Simulation summary

Compound  Symmetry  Case  Functional  Density of states within about 0.4 eV of the Fermi energy [states/eV per atom]  Spin polarisation near the Fermi level [%]  net μ_spin per cell [μB]  Maximum atom-resolved spin moment [μB]
Ni₄PtFe₃  #139  neutral V_Ni defect, supercell size: 32 atoms  PBEsol  0.842  -50.27  45.16  2.867